Relaxed structures from a DFT study of an O vacancy near the interface of orthorhombic HfO2(100) on amorphous SiO2

They can include metastable forms and reference structures, such as a clean host or a free molecule. Learned potentials proposed many of the starting structures, and made any amorphous part.

A periodic cell (Hf100O347Si74, charge -1, net moment 1 μB), relaxed in HSE06:
521
Lattice="11.312 11.2991 0 -11.2096 11.2991 0 0 0 25.829" pbc="T T T"
O 0.69 1.252 0.05
O -1.606 7.953 0.032
O 2.934 6.08 0.101
O -0.082 10.158 0.078
O -4.551 12.524 0.118
O 2.947 17.258 0.141
O -0.077 21.57 0.061
O -6.277 7.597 0.188
O 4.973 7.674 0.228
O 6.783 12.382 0.181
O 0.363 6.729 0.305
O -4.017 8.888 0.272
O 7.276 8.885 0.253
O -8.798 10.785 0.314
O -1.969 13.182 0.315
O 9.348 13.236 0.275
O 0.419 18.088 0.319
O 2.455 10.91 0.387
O 4.923 15.421 0.39
O -6.244 15.516 0.361
Hf 1.182 4.911 0.893
Hf -7.694 9.143 0.923
Hf 2.42 13.108 0.936
Hf -2.17 15.429 0.905
Hf 1.12 16.248 0.946
Hf -2.177 4.144 0.954
Hf 3.563 9.269 1.049
Hf -0.011 8.503 1.235
Hf -4.575 10.789 1.199
Hf 0.03 19.9 1.198
Hf 4.61 5.88 1.31
Hf 6.791 10.677 1.282
Hf 5.923 14.079 1.349
Hf 4.674 17.115 1.302
Hf -3.091 7.395 1.398
Hf -0.837 11.872 1.418
Hf 10.446 11.932 1.434
Hf -8.615 12.728 1.376
Hf -5.526 14.063 1.395
Hf -3.012 18.714 1.383
O -2.602 10.732 1.76
O 8.745 10.739 1.763
O 4.249 12.91 1.78
O -0.361 15.017 1.832
O -0.385 3.781 1.876
O -4.721 6.185 1.873
O 1.877 8.452 1.867
O -4.648 17.593 1.882
O 1.918 19.793 1.879
O 5.257 10.036 2.376
O -5.978 10.053 2.413
O 0.951 12.382 2.431
O -3.625 14.647 2.363
O 7.68 14.632 2.426
O 2.043 14.681 2.422
O 0.799 1.08 2.542
O 1.988 3.226 2.464
O 2.988 5.486 2.49
O -1.343 19.221 2.545
O -2.433 5.601 2.585
O 4.146 7.793 2.644
O -7.124 7.872 2.603
O -1.433 7.919 2.564
O -2.357 16.907 2.56
O 3.214 16.867 2.635
O -0.321 10.182 2.678
O -4.735 12.34 2.702
O 6.479 12.305 2.737
O -0.236 21.485 2.683
O -8.319 11.136 2.894
O 0.756 17.463 2.929
O 0.646 6.261 2.975
O -3.806 8.584 3.03
O 7.458 8.722 2.962
O 2.983 10.707 3.034
O 5.301 15.35 2.99
O -5.957 15.571 2.957
O -1.552 1.675 3.107
O -1.463 12.939 3.094
Hf 0.203 2.863 3.618
Hf -4.248 5.113 3.637
Hf 2.369 7.27 3.586
Hf 4.598 11.81 3.592
Hf -6.546 11.902 3.601
Hf 0.284 14.137 3.58
Hf -4.167 16.439 3.594
Hf 2.453 18.605 3.589
Hf -2.089 9.673 3.692
Hf 9.214 9.682 3.704
Hf 3.414 3.973 3.893
Hf -5.653 8.578 3.947
Hf 5.614 8.556 3.947
Hf -1.043 6.313 4.022
Hf 1.222 10.836 3.966
Hf -10.054 10.882 4.014
Hf -3.296 13.148 3.982
Hf 7.934 13.127 4.022
Hf 3.442 15.367 4.001
Hf -0.959 17.591 4
O -0.992 4.261 4.542
O -5.494 6.508 4.473
O 5.847 6.545 4.502
O 1.243 8.762 4.494
O -3.22 11.088 4.53
O 8.069 11.088 4.541
O 3.529 13.283 4.458
O -0.914 15.537 4.507
O 1.321 20.091 4.487
O -7.72 13.273 4.556
O 2.757 5.792 5.037
O -6.25 10.334 5.012
O 5.038 10.324 5.001
O 0.544 12.591 5.003
O -3.945 14.885 5.01
O -1.682 19.391 5.031
O 0.473 1.307 5.06
O -1.755 8.096 5.058
O 7.293 14.875 5.054
O 2.775 17.116 5.093
O 1.642 3.55 5.202
O -2.871 5.827 5.213
O -7.359 8.065 5.223
O 3.923 8.059 5.24
O -0.613 10.349 5.243
O 1.703 14.845 5.202
O -2.767 17.125 5.197
O -5.066 12.623 5.292
O 6.188 12.608 5.319
O -0.546 21.657 5.253
O 0.16 6.532 5.731
O -4.365 8.816 5.683
O 6.928 8.822 5.662
O -8.832 11.054 5.711
O 2.441 11.059 5.708
O -2.096 13.342 5.737
O -6.559 15.55 5.675
O 4.684 15.56 5.707
O 0.224 17.834 5.706
O 9.154 13.346 5.761
Hf 4.542 6.305 6.216
Hf 0.055 8.613 6.241
Hf 2.326 13.099 6.249
Hf 4.59 17.633 6.246
Hf 0.113 19.909 6.243
Hf -2.213 4.091 6.283
Hf -4.457 10.873 6.258
Hf 6.81 10.864 6.258
Hf -8.932 13.122 6.274
Hf -2.159 15.384 6.262
Hf 1.346 5.122 6.61
Hf -3.201 7.421 6.582
Hf 3.62 9.641 6.586
Hf -7.64 9.655 6.591
Hf -0.912 11.939 6.58
Hf 10.348 11.951 6.613
Hf -5.406 14.192 6.632
Hf 5.863 14.182 6.649
Hf 1.392 16.423 6.633
Hf -3.147 18.709 6.566
O -4.887 6.224 7.109
O 1.893 8.541 7.124
O -4.831 17.521 7.104
O 1.947 19.83 7.121
O -0.381 3.974 7.167
O -2.645 10.803 7.162
O 8.62 10.809 7.17
O -7.115 13.061 7.207
O 4.14 13.055 7.18
O -0.332 15.279 7.154
O 0.809 1.142 7.603
O 3.119 5.657 7.64
O -1.415 7.946 7.628
O -5.887 10.22 7.638
O 5.374 10.215 7.624
O 0.854 12.449 7.564
O -1.364 19.242 7.613
O -3.627 14.742 7.682
O 7.638 14.741 7.707
O 3.175 16.953 7.664
O -2.533 5.681 7.817
O -7.014 7.959 7.832
O 4.242 7.958 7.841
O -0.283 10.188 7.791
O -2.481 16.976 7.809
O -0.23 21.482 7.799
O 1.968 3.392 7.91
O -4.728 12.465 7.94
O 6.528 12.47 7.949
O 2.016 14.69 7.902
O 0.755 6.244 8.332
O -3.777 8.544 8.329
O 7.484 8.54 8.318
O 0.803 17.552 8.327
O -1.537 1.757 8.421
O -8.209 10.791 8.359
O 3.053 10.793 8.354
O -1.49 13.055 8.405
O -5.991 15.266 8.405
O 5.272 15.259 8.412
Hf 2.481 7.402 8.838
Hf -2.081 9.71 8.849
Hf 2.534 18.708 8.845
Hf 0.171 2.884 8.925
Hf -4.354 5.209 8.885
Hf 9.174 9.707 8.851
Hf -6.503 11.947 8.929
Hf 4.754 11.943 8.921
Hf 0.218 14.179 8.909
Hf -4.304 16.51 8.874
Hf -10.059 10.8 9.128
Hf 1.205 10.788 9.115
Hf -1.097 6.406 9.156
Hf -1.055 17.703 9.151
Hf 3.402 4.026 9.325
Hf -5.598 8.682 9.27
Hf 5.662 8.677 9.262
Hf -3.327 13.227 9.314
Hf 7.931 13.226 9.326
Hf 3.449 15.328 9.32
O 1.2 8.738 9.637
O 1.254 20.044 9.638
O -5.594 6.59 9.676
O 5.665 6.587 9.674
O -0.991 4.341 9.818
O -0.948 15.639 9.801
O -3.026 11.229 9.946
O 8.227 11.226 9.94
O -7.705 13.26 9.98
O 3.56 13.261 9.965
O 0.61 1.23 10.103
O 0.68 12.527 10.068
O 2.718 5.819 10.224
O -1.709 8.146 10.21
O -6.134 10.441 10.23
O 5.138 10.442 10.216
O 2.766 17.122 10.227
O -1.657 19.442 10.206
O -0.605 10.351 10.323
O -0.557 21.648 10.33
O -2.89 5.958 10.37
O -3.948 15.009 10.373
O 7.314 15.011 10.387
O -2.842 17.26 10.367
O -7.401 8.175 10.513
O 3.86 8.177 10.517
O 1.588 3.539 10.607
O -5.063 12.759 10.591
O 6.2 12.761 10.595
O 1.637 14.839 10.588
O -4.302 8.929 10.946
O 6.964 8.927 10.94
O -0.004 6.551 10.994
O -6.586 15.595 11.034
O 4.674 15.595 11.03
O 0.046 17.85 10.985
O -2.165 2.208 11.133
O -9.015 10.824 11.1
O 2.244 10.818 11.091
O -2.115 13.511 11.124
Hf 4.436 6.39 11.411
Hf 0.114 8.646 11.403
Hf 4.49 17.684 11.412
Hf 0.166 19.941 11.402
Hf -2.259 4.266 11.467
Hf -9.058 12.857 11.493
Hf 2.207 12.852 11.472
Hf -2.214 15.568 11.456
Hf -4.568 10.934 11.637
Hf 6.704 10.932 11.629
Hf -1.289 11.716 11.639
Hf 9.992 11.72 11.65
Hf 1.219 5.262 11.829
Hf -3.067 7.539 11.809
Hf 1.275 16.564 11.814
Hf -3.015 18.842 11.811
O -4.905 6.328 12.138
Hf -5.33 14.346 12.075
Hf 5.937 14.346 12.074
O -4.855 17.642 12.133
O 1.799 8.222 12.279
Hf -7.933 9.473 12.272
Hf 3.324 9.475 12.274
O 1.854 19.515 12.272
O -0.454 3.983 12.504
O -0.398 15.29 12.468
O 0.272 1.486 12.603
O -2.843 11.06 12.565
O 8.431 11.052 12.558
O 0.321 12.785 12.565
O 2.993 5.803 12.8
O -1.398 8.159 12.849
O 3.051 17.092 12.798
O -0.321 10.296 12.894
O -7.765 12.308 12.944
O 3.507 12.302 12.92
O -1.345 19.462 12.854
O -0.251 21.591 12.901
O -2.502 5.791 12.952
O -6.11 10.36 13.043
O 5.156 10.356 13.031
O -2.455 17.089 12.952
O -6.657 7.709 13.141
O 4.598 7.715 13.143
O -5.151 12.566 13.095
O 6.121 12.563 13.092
O 1.946 14.568 13.218
O -3.763 15.093 13.186
O 7.507 15.088 13.193
O 1.891 3.274 13.254
Si 0.278 2.874 13.406
Si 0.331 14.175 13.36
Si -5.177 7.194 13.547
Si 6.08 7.206 13.545
O -3.994 8.238 13.519
O 7.268 8.245 13.522
O -6.677 14.716 13.565
O 4.585 14.712 13.555
Si -6.446 11.811 13.75
Si 4.822 11.806 13.734
O 0.847 17.13 13.742
O 0.796 5.835 13.757
Si -0.959 9.26 13.978
Si -0.89 20.556 13.985
Si -3.453 5.133 14.111
Si -3.415 16.438 14.108
O -8.538 9.837 14.155
O 2.716 9.85 14.156
Si 2.274 6.119 14.292
Si 3.208 14.792 14.344
Si 2.324 17.402 14.286
Si 3.163 3.507 14.367
O -4.783 5.982 14.596
O -4.748 17.287 14.588
O 0.31 8.723 14.803
O -0.206 13.996 14.82
O 0.376 20.004 14.805
O -0.253 2.677 14.87
O 2.895 4.888 15.148
O -2.099 9.576 15.082
O 9.201 9.591 15.103
O 2.93 16.163 15.14
O 2.53 7.432 15.172
Si 1.882 8.922 15.157
O 2.595 18.711 15.165
Si 1.948 20.2 15.154
O -2.552 4.956 15.439
O -6.469 11.96 15.38
O 4.794 11.95 15.363
O 2.9 13.631 15.434
O -2.533 16.268 15.448
O -8.346 13.659 15.474
O 0.437 11.599 15.915
O -10.803 11.598 15.99
Si -0.151 13.076 16.141
Si -0.213 1.765 16.2
Si 4.134 13.099 16.327
O -1.766 7.329 16.409
Si -7.115 13.108 16.358
O -1.712 18.633 16.426
O -6.138 14.403 16.546
O 5.095 14.41 16.498
Si -2.081 8.915 16.573
O -1.697 12.888 16.555
O 9.552 12.855 16.615
Si -1.992 20.226 16.593
Si -1.859 5.744 16.685
O 1.793 9.536 16.678
Si -1.819 17.046 16.686
O 1.876 20.801 16.679
O -0.414 16.308 17.007
O -0.462 5.012 17.061
Si 0.545 10.475 17.103
Si 0.653 21.748 17.147
O 0.654 13.944 17.24
O 0.57 2.632 17.314
O -0.855 9.662 17.338
O 7.525 14.332 17.314
O -3.505 9.107 17.375
O 7.793 9.139 17.381
O -3.708 14.307 17.355
O -0.757 20.949 17.379
Si 6.06 14.842 17.717
O 3.703 12.666 17.837
Si -5.169 14.808 17.772
O -7.546 12.67 17.867
Si -2.47 13.434 17.852
Si 8.738 13.453 17.869
O -2.67 5.53 18.045
Si -0.189 3.809 18.127
Si -0.11 15.107 18.063
O 6.107 16.421 18.101
O -2.593 16.814 18.068
O -5.126 16.382 18.167
O 0.775 11.36 18.448
O -10.321 11.263 18.509
O -1.546 3.1 18.698
O -2.997 12.168 18.678
O 8.134 12.235 18.723
O -1.435 14.376 18.676
Si -4.215 8.856 18.836
Si -3.955 5.766 18.947
Si 7.13 8.88 18.861
O 5.571 14.02 19.015
Si -3.874 17.057 18.983
O -5.83 8.96 19.115
O -5.637 13.95 19.057
O -3.954 7.332 19.248
O 7.315 7.334 19.221
O 5.534 9.08 19.187
Si -6.959 13.072 19.346
Si 4.263 13.124 19.308
O 0.788 15.627 19.27
O 0.701 4.289 19.357
O 1.513 6.77 19.723
O 1.343 18.197 19.663
O 0.775 9.276 19.797
O -3.545 9.895 19.87
O 7.935 9.854 19.869
Si 0.369 10.818 19.917
Si -10.857 10.944 20
Si -2.728 11.273 19.985
Si 8.544 11.338 19.996
O 10.126 11.31 20.127
O -6.553 11.723 20.11
O 4.709 11.819 20.123
O 0.629 20.662 20.133
O -1.193 10.926 20.174
O 3.308 13.946 20.346
Si 1.249 16.723 20.327
O -3.819 5.008 20.355
Si 1.213 5.347 20.437
O -8.153 8.687 20.419
O -7.855 13.87 20.447
O -3.72 16.341 20.414
Si 1.657 8.168 20.522
O 3.193 8.671 20.49
Si -6.545 8.703 20.568
Si 4.796 8.78 20.622
Si 1.624 19.505 20.578
O 2.721 16.397 20.877
O 2.57 4.892 21.143
O 1.079 11.619 21.107
O -10.092 11.766 21.148
O -3.158 12.146 21.245
O -6.112 15.65 21.194
O 5.14 15.562 21.235
O -6.052 7.346 21.306
O 5.35 7.437 21.328
O 8 12.057 21.306
Si 3.606 15.17 21.402
Si 3.642 3.777 21.532
O 0.146 5.57 21.633
O 0.253 16.782 21.608
O -6.092 9.819 21.653
O 5.165 9.931 21.705
Si -6.479 11.372 21.694
Si 4.738 11.475 21.71
Si -4.603 15.879 21.685
Si 6.656 15.853 21.652
O 0.965 8.012 21.984
O 1.17 19.175 22.098
O -3.965 14.504 22.214
O 7.356 14.514 22.189
O 3.312 11.665 22.379
Si -3.931 12.913 22.398
Si 7.29 12.93 22.42
O -7.867 11.536 22.457
Si 1.736 11.877 22.547
O -5.422 12.303 22.471
O 5.762 12.425 22.519
Si -9.419 11.897 22.602
O -4.709 5.707 22.787
Si 0.425 6.691 22.782
O -4.663 17.021 22.833
Si 0.524 17.856 22.798
Si -5.755 6.941 22.85
Si 5.549 6.999 22.878
O 3.348 14.935 22.985
O 1.412 13.359 23.114
O -7.588 14.758 23.122
O 1.609 2.038 23.282
O 4.136 6.715 23.58
O 4.184 17.873 23.602
O -0.913 6.787 23.669
O -5.049 8.14 23.707
O 6.249 8.193 23.742
O 1.221 10.817 23.665
O -10.065 10.861 23.678
O -0.823 18.047 23.652
O 1.645 6.352 23.755
O -3.119 12.632 23.767
O 8.117 12.682 23.787
O 1.685 17.395 23.808
Si 2.508 14.103 24.098
Si 2.65 2.833 24.294
Si 2.873 7 24.588
Si 2.906 18.127 24.587
O 3.331 13.017 24.935
O 2.726 8.528 25.09
O 2.751 19.665 25.051
Si -5.341 8.639 25.195
Si 5.903 8.692 25.22
Si -3.3 13.283 25.218
O 1.828 3.823 25.253
Si -1.115 6.414 25.254
Si 1.138 11.01 25.251
Si -10.136 11.104 25.26
Si 7.961 13.229 25.271
Si -1.041 17.758 25.25
O -7.806 13.193 25.384
O -3.612 14.833 25.392
O -0.674 4.775 25.491
O -6.069 10.053 25.531
O 1.874 14.836 25.46
O -0.572 16.111 25.502
O 5.235 10.119 25.593
O 7.462 14.721 25.621
O 0.607 12.476 25.743
O -2.688 5.901 25.807
O -2.588 17.244 25.802
O -1.529 19.313 25.814
